orthorhombic Pb4SSe2Te (No. 65) by HSE06 hybrid DFT → energy relative to the P2/m order -15.54 meV/atom